First-principles data

According to LAK on r2SCAN geometries, an In atom (bonded to 5 O; 3.75 Å from the defect) at an O vacancy holding two H (charge 0; as two H on metals; the missing O was bonded to 2 In and 2 Ga; nearest metals Ga at 1.8 Å, In at 2.3 Å, Ga at 2.5 Å, In at 2.6 Å and Ga at 3.5 Å) in amorphous In-Ga-O with In:Ga = 3:1 (remark: such values missed their lab check, which had only other elements; a learned potential made the glass) has a quadrupole coupling C_Q of ¹¹⁵In of -246 MHz.
According to RPBE on r2SCAN geometries, Pd impurity in tantalum nitride (No. 187) (Δμi ≤ 0 and vacancy E_f ≥ 0 as the only bounds on the rich limits, no limits from other compounds) (remark: not checked against measurements) has an equilibrium activation energy of diffusion as an interstitial, from its most stable site (Ta-rich) of 9.69 eV and an equilibrium activation energy of diffusion as an interstitial, from its most stable site (N-rich) of 11.58 eV.